Calculated properties

crystal; space group; case; method; result
theta-Al₂O₃; No. 12; vacancy–N defect pair (V_Al–N_O), spin-1/2 complex with net charge -3 and nearly Cs symmetry, on the aluminum and oxygen sites with 4 O and 3 Al neighbors at mean distances of 1.77 and 1.83 Å respectively; PBEsol on HSE06 geometries; "total spin population on the Al atoms 0.00 electrons; total spin population on the N atoms 0.86 electrons; total spin population on the O atoms 0.13 electrons"
AlN; -; Mo substituting for Al, Q = +2, S = 1/2, point group ~Cs; HSE06; "total spin population on the Al atoms 0.07 electrons; total spin population on the Mo atoms 0.76 electrons; total spin population on the N atoms 0.17 electrons"